First-principles data

We ran r2SCAN molecular dynamics on the O knock-on in HfO2 (baddeleyite-type monoclinic cell, a < b < c, β = 99°, recoil atom bonded to 3 Hf, 192-atom supercell at 0 K, PKA direction [0.56 1 0.7], 55° off the direction to a bonded neighbour, impact parameter 0.8 Å to the O atom 2.7 Å ahead, single trajectory, PKA energy 35.7 eV) and found that its elapsed time t at peak PE is 99.1 fs, its PKA displacement at the potential energy maximum is 6.15 Å, its minimum Hf–Hf distance reached in the cell is 2.94 Å, its minimum Hf–O pair separation r_min attained in the simulation box is 1.52 Å and its minimum O–O distance reached in the cell is 1.22 Å.

When the reaction Zr-O + H2 → Zr-H + H-O of one molecule with one Zr-O bond in Zr2Al2O7 in the amorphous state (one representative 2.16 Å bond, the attacked zirconium having 6 O neighbours and the leaving O having 1 Al and 2 Zr neighbours at 117° and 125° from the bond, at the transition state) is calculated with r2SCAN+rVV10 (remark: a learned potential made the glass; other bonds change too; the attacked bond doesn't fully break), the net atomic charge on the attacked Zr (Bader) is 2.69 e, the Bader charge of the leaving oxygen is -1.42 e, the Bader charge q of the attacking H from the incoming molecule is -0.43 e and the AIM charge on the hydrogen atom being transferred is 0.41 e.

When C on O's site next to Si on Zr's site in monoclinic ZrO2 [P21/c] (charge +3, at a 3-fold site of O, C1 symmetry, local vibrational mode: the 3rd highest of 3) is calculated with r2SCAN (remark: its lab check passed, but had no case like this; may lie within the host's longitudinal optical band), the ¹²C→¹³C isotope shift of the harmonic frequency for the defect's C atom is -2.0 cm⁻¹.

When the reactant complex of the gas-phase protolysis YCp3 + CH3OH → Y(CH3O)Cp2 + CpH (in the singlet electronic state) is calculated with PBE0-D3(BJ)//ωB97X-D3(BJ) (remark: not checked against measurements), the relative enthalpy ΔH at 298 K (isolated reactants taken as zero) is -55.0 kJ/mol.

When the reaction O-H* + SnCl4 → O-SnCl3* + HCl (first ligand exchange) on hydroxylated α-Al2O3(0001), with 15.3 bridging OH per nm² (cell area 1.37 nm²) is calculated with r2SCAN+rVV10 (remark: not checked against measurements), the E_ads before reaction (negative = bound) is -1.42 eV, the overall reaction energy ΔE (isolated reactants → isolated products) is -0.61 eV, the reaction energy ΔE at the best site sampled, with reactants and products at infinite separation is -1.09 eV, the relative energy of the adsorbed product state before desorption (separated reactants = 0) is -1.06 eV and the E_des of the gas-phase product is 0.45 eV.

When a (001) superlattice of anatase TiO2 and GeO2 (5 and 1 cation planes in turn, stress-free) is calculated with r2SCAN+rVV10 (remark: not checked against measurements), the energy relative to 0.833 anatase TiO2 + 0.167 rutile GeO2 is 74.8 meV per formula unit.

We ran HISS on substitutional sulfur paired with substitutional carbon in Ge-I (spin state with total moment 1 μB for defect charge +1 and 0 μB for defect charge 0) and found that its ΔQ (+1/0) is 1.55 amu^½ Å and its maximum ionic displacement between the +1 and 0 charge states is 0.07 Å.

When a substitutional copper impurity at the tin site in rutile SnO2 (0 charge state, S = 3/2, near-C2v symmetry) is calculated with r2SCAN on HSE06 geometries (remark: the ground state is unsure), the total spin population on the Cu atoms is 1.03 electrons, the total spin population on the O atoms is 1.98 electrons and the total spin population on the Sn atoms is -0.02 electrons.

When the loss of one H atom from adsorbed Ir(CH2CHCH2)3 to the Ir(111) surface, leaving Ir(CH2CHCH2)2(CH2CCH2)* and H*, at a NH precoverage of 5.6 per nm² (supercell area of 1.61 nm²) is calculated with rev-vdW-DF2 (remark: this method missed its lab check on clean surfaces' barriers; the layer has a lower arrangement that the search missed; the search may have missed a lower arrangement of the layer; any barrier to entering the layer is left out), the saddle-point energy with respect to the gaseous reactant is 0.10 eV.

We ran HSE06 (relaxed in HSE06) on the O-site Cl dopant in amorphous InGaZnO (In/Ga/Zn = 4/1/1) (n-type limit (EF at the CBM), ½Cl2 and ½O2 reservoirs, O site with pre-defect bonds to In of 2.12, 2.15, 2.17 and 2.20 Å) (remark: a learned potential made the glass; not checked against measurements; one site in one model; includes a lasting rearrangement of the glass) and found that its E^f (q = +1) is 1.62 eV.

When the exchange reaction NbHCl4(g) + SiH4(g) → NbH2Cl3(g) + SiH3Cl(g) is calculated with transition-state theory with Eckart tunneling on PW6B95-D3(BJ)//ωB97X-D3(BJ) (remark: not checked against measurements), the log₁₀ of the rate coefficient in cm³ molecule⁻¹ s⁻¹ at 100 °C in the high-pressure limit is -24.8, the log₁₀ of the rate coefficient in cm³ molecule⁻¹ s⁻¹ at 200 °C in the high-pressure limit is -22.4, the log₁₀ of the rate coefficient in cm³ molecule⁻¹ s⁻¹ at 300 °C in the high-pressure limit is -20.8 and the log₁₀ of the rate coefficient in cm³ molecule⁻¹ s⁻¹ at 400 °C in the high-pressure limit is -19.7.

When a shorted capacitor of tetragonal (P4mm) PbZr0.5Ti0.5O3 (001) between Ag(001) electrodes (16 cation planes thick, ending in (Zr,Ti)O2 below and PbO above, ordered alloy, fcc Ag strained to fit the film, single domain, polarized away from the top interface) is calculated with LDA on r2SCAN+rVV10 geometries (remark: not checked against measurements; an interface reacted; a band edge may be pinned at the Fermi level), the out-of-plane electric field in the film (negative when opposite to the polarization) is -3.9 MV/cm.

When fluorine interstitial (F_i) in a-In-Ga-Zn-O with In:Ga:Zn = 3:1:1 (site-averaged value) is calculated with HISS (remark: a learned potential made the glass; not checked against measurements; a lower hop is often missed; one hop doesn't show how mobile it is), the lowest single-hop migration barrier of F, charge -1 is 0.96 eV.

When near-interface In_Hf in an a-HfO2/a-InGaZn4O7 stack (a-HfO2 side, 2.6 Å from interface 1, site with 7 O nearest neighbors) is calculated with HSE06 (remark: one site in one model), the spin-only total magnetic moment of the supercell, charge state 0 is 1 μB, the closest-neighbor bond length of the In atom, to O, charge state 0 is 2.125 Å, the IAO charge on the indium atom (q = 0) is 1.19 e and the maximum Hirshfeld spin moment on a single atom (O), charge state 0 is 0.78 μB.

We ran binary-encounter-Bethe (BEB) theory on G0W0 levels//ωB97X-D3(BJ) on gaseous Pt(acac)2 (name: bis(acetylacetonato)platinum) (remark: not checked against measurements) and found that its electron-impact total ionization cross section (TICS) at 50 eV is 37.6 Å², its electron-impact total ionization cross section (TICS) at 70 eV is 40.1 Å², its electron-impact total ionization cross section (TICS) at 100 eV is 39.4 Å², its electron-impact total ionization cross section (TICS) at 200 eV is 31.9 Å², its electron-impact total ionization cross section (TICS) at 500 eV is 19.1 Å² and its electron-impact total ionization cross section (TICS) at 1000 eV is 11.7 Å².

When cubic BN (F-43m) doped with Si on 1.56% of the B sites (1.3×10²¹ cm⁻³) (without spin-orbit coupling, periodic arrangement of neutral dopant atoms, undoped bulk r2SCAN cell dimensions) is calculated with HSE06 on r2SCAN geometries (remark: not checked against measurements), the VBM energy of the doped crystal relative to the pristine VBM, after alignment at the host cores is -0.048 eV, the fraction of spectral weight preserved at the valence band edge is 99 %, the proportion of the VBM wavefunction residing on Si is 0.2 %, the dopant-induced CB edge shift (host-core reference) is -0.227 eV, the unfolded spectral weight of the conduction band minimum is 98 % and the Si contribution to the conduction band minimum is 6.2 %.